Calculated properties

tetragonal LaCoNiP₂ (I-4m2, #119), +2% (001) biaxial strain by PBEsol => frequency of the lowest Γ-point optical mode (negative values denote imaginary frequencies) 123.0 cm^-1
cubic Na₄Br₃Cl (Pm-3m, #221) by r2SCAN => V/N 25 Å3/atom